Calculated properties

La$_{4}$As$_{2}$SbBi (space group P2/m, No. 10), uniaxial [100] strain of +1.2% | HSE06 | N(E) within ~0.2 eV of E$_{F}$ 0.059 states/eV per atom
HfZrIr$_{2}$Co$_{2}$Cd$_{2}$ (space group P-4m2, No. 115), in the HfZrIr$_{2}$Co$_{2}$In$_{2}$ lattice | PBEsol+SOC | N(E) within ~0.2 eV of E$_{F}$ 0.407 states/eV per atom
ZrTaNbSb (zirconium tantalum niobium antimonide) (space group I4/mmm, No. 139) | WC | N(E) within ~0.2 eV of E$_{F}$ 0.702 states/eV per atom
Fe7Al2 (space group P-3m1), at 5 GPa | OFR2 | N(E) within ~0.2 eV of E$_{F}$ 0.723 states/eV per atom | spin polarization P close to the Fermi level -20.28 % | highest spin moment of any atom 2.300 Bohr magnetons